{"compound": "ZrTiTe3", "space_group": "P21/m", "method": "PET-OMAD-S (machine-learned potential)", "volume per atom [Å³/atom]": 25.2}
{"compound": "Zn5Cd3Se8", "space_group": "Pmm2, no. 25", "system": "neutral Zn-on-Cd antisite (site 2 of 3), 32-atom supercell, elemental reference states", "method": "HSE", "remark": "doubtful: it includes the strain energy of another functional's geometry", "energy of formation [eV]": -0.31}
{"compound": "CuMgBa", "space_group": "P4/nmm, no. 129", "system": "(101) slab, d_slab = 7.8 Å", "method": "r²SCAN", "WF [eV]": 3.26}
{"compound": "Hf6YLa7", "space_group": "Amm2, no. 38", "method": "MS0", "volume per atom [Å³/atom]": 28.6}
{"compound": "VHfBr6", "space_group": "P-31m, no. 162", "system": "S replacing Br, 1/18 substitution", "method": "optB88-vdW", "total spin moment per cell [μ_B]": 8, "largest atomic spin magnetic moment [μ_B]": 2.554}
{"compound": "Ni2Cu3Al3", "space_group": "P-62m", "method": "GGA-PBEsol", "C44 [GPa]": 81.46, "ν (Hill average)": 0.295, "aggregate compressional wave velocity V_P [km s⁻¹]": 6.147, "polycrystalline transverse sound velocity [km s⁻¹]": 3.317, "elastic-constant Debye temperature T_D [K]": 478.1}
{"compound": "cobalt(II) fluorosulfate", "space_group": "P-3, no. 147", "system": "2D slab, layer number N = 1", "method": "rVV10", "cleavage energy [J/m2]": 0.21}
{"compound": "MoFeLiO4Cl", "space_group": "P21/m, no. 11", "system": "In replacing Fe, 1/4 substitution", "method": "r²SCANh", "calculated largest eigenvalue gap in the neighborhood of the Fermi level [eV]": 1.225, "calculated HOMO-LUMO gap [eV]": 0.000, "total spin moment per cell [μ_B]": 11, "largest atomic spin magnetic moment [μ_B]": 3.491}